First-principles data

monoclinic Au3SnP7(001) [P21/m], terminated by 3 Au over 3 P by DFT (r2SCAN) → computed surface bandgap Eg 0.12 eV